rhodium interstitial in amorphous GeS$_{2}$ (total cell charge +3, mean over cells of the lowest-energy site) was studied in r2SCAN meta-GGA (remark: this method missed its lab check; a learned potential made the glass; the guest binds to a flaw of the glass in some cells; charge or spin leaves the guest in some cells; an electronic state is unsure), where its distance from Rh to its nearest atom equals 2.30 Å.
Within r2SCAN meta-GGA, rhodium interstitial in amorphous SrTiO$_{3}$ (total cell charge +1, mean over cells of the lowest-energy site) (remark: this method missed its lab check; a learned potential made the glass) is found to have a distance from Rh to its nearest atom of 2.03 Å.